Computed values

Compound & Symmetry & System & Functional & Remark & Result & experiment \\
\hline
α-Ga4GeO8 & C2/m & - & r2SCAN+rVV10 & - & electrons' distance to the next band at their edge 2.87 eV; holes' least distance to the next band, among the states near their edge 0.20 eV; hole mass in the lightest direction 3.46 mₑ; hole mass in the heaviest direction 20.61 mₑ; distance from the holes' edge to the other spin's 0.00 eV; holes' distance to the next band at their edge 0.61 eV & - \\
BiCdSbSn & R3m & - & r2SCAN+rVV10 & - & bulk modulus 40 GPa & - \\
La2N6SrTa2 & I4/mmm & - & r²SCAN & - & density 7.95 g/cm³; energy above competing phases -9 meV/atom; cohesive energy 6.46 eV/atom & - \\
Heusler GaNbNi2 & - & (311) surface plane, no spin & r²SCAN & - & surface energy 2.21 J/m² & - \\
Co2Si & Amm2 & - & r²SCAN & - & energy of formation -0.25 eV per atom & Co2Si (Pnma): formation enthalpy -27.6 kcal/mol (298 K, listed as formation energy) \\
CaNNi & P4_2/mmc & (001) surface plane & r²SCAN & on (001), C next to Ca, N and Ni, O to Ca and Ni & barrier to splitting adsorbed CO2 in r2SCAN 1.33 eV; transition-state energy for splitting CO2 in r2SCAN -0.36 eV & - \\
ScMn2 & Cmcm & (110) surface & r²SCAN & - & work function 3.71 eV & - \\
Pd13Ga5 & C2/m & (40-1) surface & r²SCAN & - & work function 4.64 eV & - \\
Cr2Ge3Ti3 & P6_3/mcm & - & GGA-PBEsol & - & volume 14.1 Å³ per atom & - \\
Al5Fe6Ga & Cmmm & (110) surface plane & r²SCAN & - & work function 4.19 eV & - \\
AsCu3S3Se & Cm & - & a search for surface states (r2SCAN) & may differ on a face or cut of like energy & calculated part of the gap that surface states fill 0.16 eV & - \\
CdTe3Zn2 & Imm2 & - & r2SCAN+rVV10 & - & net moment 0.00 μB per atom & - \\